We ran transition-state theory on rev-vdW-DF2//r2SCAN+rVV10 on the reaction O-H* + CoCp2 → O-Co(C5H5)* + CpH (CoCp2 = bis(cyclopentadienyl)cobalt) on model SiOCH: methylated a-SiO2, 2.8 Si-CH3 nm⁻², 1.4 OH nm⁻² (1.45 nm² cell, gas at 10 Pa) (remark: this method missed its lab check on sticking probabilities; a spin crossing wasn't calculated; one patch of a glass that a learned potential made; the slab may have a lower form) and found that its Arrhenius activation energy of the surface reaction starting from the adsorbed state at 250 °C is 1.14 eV, its log10 of the rate constant from the adsorbed state in s⁻¹ at 250 °C is 2.0, its log10 of the reverse rate constant in s⁻¹ at 250 °C is 6.8 and its log10 of the reactive uptake coefficient at 250 °C is -12.3.